{"formula": "Mo2WPt6Cu3", "sg": "Cmmm", "xc": "OFR2", "density of states within about 0.4 eV of the Fermi energy [states/eV per atom]": 0.564}
{"formula": "CaInCl₃", "sg": "Cmcm", "case": "neutral hydrogen in an interstitial position, 30-atom cell, chemical potentials of the pure elements", "xc": "BEEF-vdW", "remark": "doubtful: it includes the strain energy of another functional's geometry", "defect formation energy [eV]": 1.96}
{"formula": "In₂SeS", "sg": "P2/m", "xc": "optPBE-vdW", "hole effective mass (harmonic mean over directions) [m₀]": 0.320}
{"formula": "auricupride (AuCu₃)", "case": "indium-on-copper substitution, substituted fraction x = 1/24", "xc": "r2SCAN", "cell length a [angstrom]": 3.764, "doped-site bond distance d_avg, averaged over the 12 nearest neighbours [angstrom]": 2.739, "relative change in volume per atom [%]": 2.192}
{"formula": "BaSrTl2I6", "sg": "R3", "xc": "r2SCAN", "mean atomic volume [Å³ per atom]": 50.3}
{"formula": "In₂Pd₄SnSbBi₂", "sg": "Cm", "xc": "r2SCAN", "mean atomic volume [Å³ per atom]": 22.7}
{"formula": "In₂Ga₄Te₅Se", "sg": "Cm", "case": "isolated sheet, 2 layers thick", "xc": "r²SCAN+D3(BJ)+SOC", "computed electronic band gap [eV]": 1.51}
{"formula": "V2AgO6", "sg": "P-1", "case": "(100) surface, 6.9 Å film", "xc": "r2SCAN", "remark": "doubtful: it includes the strain energy of another functional's geometry", "surface energy σ [J/m^2]": 0.41}
{"formula": "VPd2Cu", "sg": "P4/mmm", "case": "(110) surface, 3.8 Å film", "xc": "HSE06", "density of states within about 0.2 eV of the Fermi energy [states/eV per atom]": 0.451, "spin polarization near EF [%]": 26.77, "maximum local spin moment [Bohr magnetons]": 2.400}
{"formula": "TiVCrMn", "sg": "P4mm", "xc": "r2SCAN", "remark": "doubtful: the cells may be in different spin or electronic states, so their differences needn't come from the stated change", "density of states within about 0.2 eV of the Fermi energy [states/eV per atom]": 0.953}
{"formula": "Mg3La3AuIn2", "sg": "P31m", "case": "neutral Mg-on-In antisite, 27-atom cell", "xc": "PBEsol", "density of states within about 0.4 eV of the Fermi energy [states/eV per atom]": 0.861}
{"formula": "CdZn5Te6", "sg": "R3", "case": "neutral Te vacancy (site 3 of 4), 24-atom cell, from the pure elements", "xc": "LDA", "remark": "doubtful: it includes the strain energy of another functional's geometry", "defect formation energy [eV]": 3.39}
{"formula": "Ti₃Co₂Pd₂As₄", "sg": "Pm", "case": "iridium-on-palladium substitution (10-fold site), substituted fraction x = 1/6", "xc": "PET-OMAD-S (machine-learned potential)", "ΔE_sub [eV]": 0.50}
{"formula": "Na₂TlAs(0 1 0) surface", "sg": "P2₁/m", "case": "t_film = 9.1 Å", "xc": "HISS+SOC", "CBM depth below vacuum [eV]": 2.82}
{"formula": "Cs₂NH₅", "sg": "Cm", "xc": "r2SCAN", "hole effective mass (harmonic mean over directions) [m₀]": 1.284}
{"formula": "RbSnCl₂I(1 1 0) surface", "sg": "P1̄", "case": "t_film = 4.6 Å", "xc": "r2SCAN", "computed lowest direct bandgap [eV]": 4.159}
{"formula": "Cs₂Y₂S₃Te", "sg": "P3m1", "case": "neutral interstitial cesium, 32-atom cell, chemical potentials of the pure elements", "xc": "r2SCAN", "defect formation energy [eV]": 3.18}
{"formula": "SrAgBi(0 1 0) surface", "sg": "Pnma", "case": "t_film = 9.9 Å", "xc": "TASK", "E_vac − E_VBM [eV]": 3.08}
{"formula": "Zr3C2", "sg": "R-3m", "case": "(11-20) surface, 8.3 Å film", "xc": "PBEsol", "computed electronic band gap [eV]": 0.00}
{"formula": "Cu₂AsSe₂S(0 1 0) surface", "sg": "Cmc2₁", "case": "t_film = 7.3 Å", "xc": "LDA", "remark": "doubtful: it includes the strain energy of another functional's geometry", "surface energy σ [J/m^2]": 0.34}
{"formula": "W₃S₄Te₂", "sg": "Cm", "case": "isolated sheet, 2 layers thick", "xc": "r2SCAN", "remark": "doubtful", "E_vac − E_VBM [eV]": 3.62}
{"formula": "Ca₃Pd₂Sn₃", "sg": "C2/m", "xc": "AM05", "density of states within about 0.2 eV of the Fermi energy [states/eV per atom]": 0.427}
{"formula": "LaPtBN", "sg": "P4/nmm", "xc": "PBEsol", "second-order elastic constant C33 [GPa]": 362.6, "second-order elastic constant C44 [GPa]": 74.78, "Poisson's ratio (Voigt–Reuss–Hill average)": 0.296, "speed of sound (longitudinal, polycrystalline) [km s⁻¹]": 5.345, "transverse elastic wave velocity in the polycrystal [km s⁻¹]": 2.876, "θD from the mean sound velocity [K]": 395.4}
{"formula": "FrSbO₃", "sg": "R3̄", "case": "phosphorus-on-oxygen substitution, substituted fraction x = 1/18", "xc": "RS-DDH", "computed largest Eg near the Fermi energy [eV]": 3.695, "computed HOMO-LUMO energy gap ΔEHL [eV]": 3.695, "net μ_spin per cell [Bohr magnetons]": 1, "maximum local spin moment [Bohr magnetons]": 0.600}
{"formula": "Li₂Cd₂PSb", "sg": "R3m", "case": "neutral lithium-on-cadmium antisite defect (next to 6 Li, 3 P and 1 Sb), 24-atom cell, chemical potentials of the pure elements", "xc": "r²SCAN+D4", "remark": "doubtful: it includes the strain energy of another functional's geometry", "defect formation energy [eV]": -0.58}
{"formula": "Ga₂PSb(1 1 0) surface", "sg": "I4̄2d", "case": "t_film = 8.2 Å", "xc": "PET-OMat-S (machine-learned potential)", "surface energy σ [J/m^2]": 0.55}
{"formula": "TaFeGe(112̄0) surface", "sg": "P6₃mc", "case": "t_film = 8.1 Å", "xc": "HSE06", "remark": "doubtful: it includes the strain energy of another functional's geometry", "surface energy σ [J/m^2]": 1.62}
{"formula": "CaLaSe₂", "sg": "I4₁/amd", "case": "neutral calcium vacancy, 32-atom host supercell", "xc": "r2SCAN", "mean radial displacement of the defect's first coordination shell (positive outward) [angstrom]": 0.063, "largest displacement of a host atom [angstrom]": 0.068}
{"formula": "Sn₃GeSi₂", "sg": "Cm", "xc": "r2SCAN", "density of states within about 0.2 eV of the Fermi energy [states/eV per atom]": 0.031}
{"formula": "MgHgSi₂P₄", "sg": "I4̄", "case": "silver-on-mercury substitution, substituted fraction x = 1/5", "xc": "WC", "remark": "doubtful: it includes the strain energy of another functional's geometry", "ΔE_sub [eV]": 1.22}
{"formula": "CsAsH(0 1 0) surface", "sg": "C2/m", "case": "t_film = 5.6 Å", "xc": "r2SCAN", "E_vac − E_VBM [eV]": 1.61}
{"formula": "Na₂ZnPH(0 1 0) surface", "sg": "P2₁/m", "case": "t_film = 9.9 Å", "xc": "LDA", "computed lowest direct bandgap [eV]": 1.544}